Simulation summary

With DFT-r2SCAN, we obtain for BaAu₄Sn₄ [#12] an interband ε2 (0.5 eV) of 67, an interband ε2 (0.75 eV) of 59, an interband ε2 (1 eV) of 46, an interband ε2 (1.25 eV) of 32, an interband ε2 (1.5 eV) of 24 and an interband ε2 (2 eV) of 17.

With DFT-r2SCAN, we obtain for La₂Ni₃AuSb₄ [#115] an interband ε2 (0.5 eV) of 62, an interband ε2 (0.75 eV) of 48, an interband ε2 (1 eV) of 24, an interband ε2 (1.25 eV) of 19, an interband ε2 (1.5 eV) of 23 and an interband ε2 (2 eV) of 17.

Calculations on MgPt₂Zn₂ [#127] with DFT-r2SCAN yield an interband ε2 (0.5 eV) of 37, an interband ε2 (0.75 eV) of 47, an interband ε2 (1 eV) of 26, an interband ε2 (1.25 eV) of 30, an interband ε2 (1.5 eV) of 24 and an interband ε2 (2 eV) of 13.

Calculations on FeNi [Pmma] with DFT-r2SCAN yield an interband ε2 (3 eV) of 16 and an interband ε2 (5 eV) of 5.0.

Calculations on Pd7Cu4Sn [P-3m1] with DFT-r2SCAN yield an interband ε2 (3 eV) of 9.0 and an interband ε2 (5 eV) of 5.4.

Calculations on SrAgSn [Imm2] with DFT-r2SCAN yield an interband ε2 (3 eV) of 12 and an interband ε2 (5 eV) of 4.2.

With DFT-r2SCAN, we obtain for Ca₅AgAu₄ [#123] an interband ε2 (0.5 eV) of 6.2, an interband ε2 (0.75 eV) of 2.5, an interband ε2 (1 eV) of 2.4, an interband ε2 (1.25 eV) of 2.5, an interband ε2 (1.5 eV) of 3.4 and an interband ε2 (2 eV) of 5.9.

With DFT-r2SCAN, we obtain for Sc₃ZnC₄ [#71] an interband ε2 (3 eV) of 8.3 and an interband ε2 (5 eV) of 9.0.

With DFT-r2SCAN, we obtain for Mg2InGa8 [P4/mmm] an interband ε2 (0.5 eV) of 172, an interband ε2 (0.75 eV) of 123, an interband ε2 (1 eV) of 93, an interband ε2 (1.25 eV) of 63, an interband ε2 (1.5 eV) of 60 and an interband ε2 (2 eV) of 27.

With r2SCAN+rVV10, we obtain for Sn3As4 [C2/m] an interband ε2 (3 eV) of 16 and an interband ε2 (5 eV) of 8.2.

Calculations on La₂Pd₃Al₄Si [#115] with DFT-r2SCAN yield an interband ε2 (0.5 eV) of 86, an interband ε2 (0.75 eV) of 54, an interband ε2 (1 eV) of 31, an interband ε2 (1.25 eV) of 21, an interband ε2 (1.5 eV) of 20 and an interband ε2 (2 eV) of 19.

With DFT-r2SCAN, we obtain for Y₃Pt₂CuIn₃ [#189] an interband ε2 (0.5 eV) of 19, an interband ε2 (0.75 eV) of 17, an interband ε2 (1 eV) of 24, an interband ε2 (1.25 eV) of 37, an interband ε2 (1.5 eV) of 30 and an interband ε2 (2 eV) of 18.

Calculations on NbCo₂B₄ [#71] with DFT-r2SCAN yield an interband ε2 (0.5 eV) of 40, an interband ε2 (0.75 eV) of 29, an interband ε2 (1 eV) of 21, an interband ε2 (1.25 eV) of 28, an interband ε2 (1.5 eV) of 26 and an interband ε2 (2 eV) of 23.

With DFT-r2SCAN, we obtain for Hf₂Ru₅GaSi₂ [#127] an interband ε2 (0.5 eV) of 30, an interband ε2 (0.75 eV) of 8.6, an interband ε2 (1 eV) of 7.5, an interband ε2 (1.25 eV) of 13, an interband ε2 (1.5 eV) of 19 and an interband ε2 (2 eV) of 20.

With DFT-r2SCAN, we obtain for BaAg4Zn4 [I4/m] an interband ε2 (3 eV) of 5.2 and an interband ε2 (5 eV) of 3.6.

With DFT-r2SCAN, we obtain for Heusler ScPd₂In an interband ε2 (0.5 eV) of 37, an interband ε2 (0.75 eV) of 24, an interband ε2 (1 eV) of 18, an interband ε2 (1.25 eV) of 30, an interband ε2 (1.5 eV) of 11 and an interband ε2 (2 eV) of 4.8.

With DFT-r2SCAN, we obtain for La₂CuZnAl₆ [#99] an interband ε2 (0.5 eV) of 73, an interband ε2 (0.75 eV) of 53, an interband ε2 (1 eV) of 43, an interband ε2 (1.25 eV) of 35, an interband ε2 (1.5 eV) of 27 and an interband ε2 (2 eV) of 29.

Calculations on Sc2HfAlN [P4/mmm] with DFT-r2SCAN yield an interband ε2 (3 eV) of 16 and an interband ε2 (5 eV) of 6.1.

With DFT-r2SCAN, we obtain for Ba2CaSn2 [C2/m] an interband ε2 (0.5 eV) of 6.4, an interband ε2 (0.75 eV) of 9.9, an interband ε2 (1 eV) of 9.3, an interband ε2 (1.25 eV) of 8.3, an interband ε2 (1.5 eV) of 10 and an interband ε2 (2 eV) of 18.

Calculations on Y₄ZnSe₂ [#12] with r2SCAN+rVV10 yield an interband ε2 (0.5 eV) of 37, an interband ε2 (0.75 eV) of 30, an interband ε2 (1 eV) of 22, an interband ε2 (1.25 eV) of 18, an interband ε2 (1.5 eV) of 14 and an interband ε2 (2 eV) of 11.

With DFT-r2SCAN, we obtain for HfZr₄Ru [#12] an interband ε2 (0.5 eV) of 94, an interband ε2 (0.75 eV) of 51, an interband ε2 (1 eV) of 36, an interband ε2 (1.25 eV) of 32, an interband ε2 (1.5 eV) of 31 and an interband ε2 (2 eV) of 25.

With DFT-r2SCAN, we obtain for Ag5Ge [Cmmm] an interband ε2 (3 eV) of 5.9 and an interband ε2 (5 eV) of 4.4.

Calculations on Zr2Ag4Zn3 [Fmmm] with DFT-r2SCAN yield an interband ε2 (3 eV) of 11 and an interband ε2 (5 eV) of 9.3.

With DFT-r2SCAN, we obtain for La₂Pd₄Zn₃Sn [#115] an interband ε2 (3 eV) of 8.7 and an interband ε2 (5 eV) of 5.1.

Calculations on La₂YGa₂ [#127] with DFT-r2SCAN yield an interband ε2 (0.5 eV) of 31, an interband ε2 (0.75 eV) of 42, an interband ε2 (1 eV) of 43, an interband ε2 (1.25 eV) of 33, an interband ε2 (1.5 eV) of 24 and an interband ε2 (2 eV) of 10.

Calculations on BaAg₆Sn₆ [#71] with DFT-r2SCAN yield an interband ε2 (0.5 eV) of 113, an interband ε2 (0.75 eV) of 65, an interband ε2 (1 eV) of 42, an interband ε2 (1.25 eV) of 36, an interband ε2 (1.5 eV) of 32 and an interband ε2 (2 eV) of 23.

With DFT-r2SCAN, we obtain for CaBi₂O₅ [#63] an interband ε2 (3 eV) of 1.8 and an interband ε2 (5 eV) of 2.8.

Calculations on ScIr₂Ga [#123] with DFT-r2SCAN yield an interband ε2 (3 eV) of 11 and an interband ε2 (5 eV) of 14.

With DFT-r2SCAN, we obtain for Y₄GeSiS₂ [#119] an interband ε2 (3 eV) of 8.8 and an interband ε2 (5 eV) of 7.4.

With DFT-r2SCAN, we obtain for La2Rh3GaSi4 [P-4m2] an interband ε2 (3 eV) of 11 and an interband ε2 (5 eV) of 9.2.

Calculations on Y4CTe3 [Cmmm] with r2SCAN+rVV10 yield an interband ε2 (3 eV) of 5.1 and an interband ε2 (5 eV) of 11.

Calculations on AuZnBi [R-3m] with r2SCAN+rVV10 yield an interband ε2 (3 eV) of 6.2 and an interband ε2 (5 eV) of 4.1.